{"compound": "ordered Ta0.5Nb0.5N", "space_group": "Imm2", "method": "BLYP", "remark": "doubtful", "density of states within about 0.2 eV of the Fermi level [states/eV per atom]": 0.070}
{"compound": "Fe7Co4Ni3", "space_group": "Pm", "method": "GGA-PBEsol", "density of states within about 0.4 eV of the Fermi level [states/eV per atom]": 1.127, "spin polarisation near the Fermi level [%]": -27.94, "largest spin moment on one atom [μB]": 2.530}
{"compound": "ordered Cs0.5Li0.5TaO3", "space_group": "P4/mmm", "method": "GGA-PBEsol", "density [g/cm³]": 7.667, "mean distance to the nearest neighbour [Å]": 2.169, "lattice constant a [Å]": 5.686, "lattice constant c [Å]": 4.004, "mean distance from the Cs site to its 12 nearest neighbours [Å]": 2.871}
{"compound": "PdPt", "space_group": "Fd-3m", "method": "WC", "remark": "doubtful: it includes the strain energy of another functional's geometry", "energy relative to the R-3m order [meV/atom]": 0.720}
{"compound": "Hf3S4Se2", "space_group": "P3m1", "method": "PBE+D3(BJ)", "electron effective mass [electron masses]": 0.53}
{"compound": "ScInGa2O6", "space_group": "R3", "system": "R3 order with 50% unlike pairs", "method": "GGA-PBEsol", "remark": "doubtful", "hole mass (harmonic mean over directions) [m_e]": 2.511}
{"compound": "ordered In0.8Al0.2N", "space_group": "R3m", "method": "SevenNet-l3i5 (machine-learned potential)", "shear modulus (Hill average) [GPa]": 53.23, "Young's modulus (Hill average) [GPa]": 141.1, "elastic constant C11 [GPa]": 221.7, "elastic constant C12 [GPa]": 97.33, "elastic constant C13 [GPa]": 81.01, "elastic constant C33 [GPa]": 253.0}
{"compound": "In4GaAlP6", "space_group": "Cm", "system": "+3% uniaxial strain along [100]", "method": "GGA-PBE", "hole mass (harmonic mean over directions) [m_e]": 0.137, "energy relative to the unstrained cell [meV/atom]": 4.990, "uniaxial stress, positive in tension [GPa]": 2.187}